First-principles data

Within DFT (r2SCAN), Ga substituting for Al in NbNi2Al (P63/mmc) (1 in 8) is found to have a lattice parameter a of 4.017 angstrom, a lattice parameter c of 7.671 angstrom, an average distance from the dopant site to its 6 nearest neighbors of 2.419 angstrom and a change in cell volume per atom of -0.036 %.

Within DFT (r2SCAN), Bi incorporated on the Te sublattice in Ag$_2$ZnSnS$_3$Te (P1) (substituted fraction x = 1/5) is found to have a ΔE$_{sub}$ of 1.16 eV.

Within DFT (r2SCAN), ordered Mg$_{0.5}$Zn$_{0.5}$Sc (P4mm) is found to have a lattice parameter a of 3.155 angstrom and a lattice parameter c of 8.463 angstrom.

Within MACE-MPA-0 (machine-learned potential), a neutral In vacancy (site 1 of 2) in LaYIn6 (P-6m2) (24-atom cell, from the pure elements) is found to have an E$_{form}$ of 1.00 eV.

Within TASK, BeCdO$_2$ (110) (I$\bar{4}$2d) (thickness t = 4.9 Å) is found to have an electron affinity of 2.39 eV.

Within DFT (r2SCAN), B11 TiAg (P4/nmm) is found to have a density of states N(E) averaged over approximately E$_F$ ± 0.4 eV of 0.512 states/eV per atom.

Within DFT-PBEsol, PtPd$_4$ (110) (I4/m) (thickness t = 4.3 Å) is found to have a density of states N(E) averaged over approximately E$_F$ ± 0.2 eV of 2.002 states/eV per atom.

Within rev-vdW-DF2, Ba incorporated on the Sr sublattice (site 2 of 2) in Sr$_3$ScTa$_2$O$_9$ (P$\bar{3}$m1) (substituted fraction x = 1/6) (remark: doubtful: it includes the strain energy of another functional's geometry) is found to have a ΔE$_{sub}$ of 0.03 eV.

Within DFT (r2SCAN), Pd incorporated on the Ti sublattice in ilmenite-type ZnTiO$_3$ (R$\bar{3}$) (substituted fraction x = 1/8) is found to have a computed widest gap in the density of states around E$_F$ of 2.210 eV and a computed E$_{LUMO}$ − E$_{HOMO}$ of 2.210 eV. In experiments on undoped ZnTiO3 (R-3), the band gap is 3.1 eV.

A sheet of TiSnSSe3 (Cm) (1 layer) was studied in rVV10, where its cleaving energy equals 0.37 J/m².

HfZr$_5$Ga$_2$O$_2$ (Amm2) was studied in DFT-PBEsol, where its density of states N(E) averaged over approximately E$_F$ ± 0.4 eV equals 0.563 states/eV per atom and its ΔH$_{mix}$ relative to Zr$_3$GaO (Cmcm) and Hf$_3$GaO (Cmcm) equals -0.744 meV per atom.

BaPbZr$_2$O$_6$ (Cm) was studied in DFT (r2SCAN), where its lattice parameter a equals 5.979 angstrom, its b equals 5.912 angstrom and its lattice parameter c equals 8.366 angstrom.